Calculated properties

| Compound | Symmetry | System | Method | Longest S bond length in the first coordination shell [Å] |
|---|---|---|---|---|
| K2Au4CdS4 | Ibam | +1.5% biaxial strain in the (010) plane | PBE | 2.329 |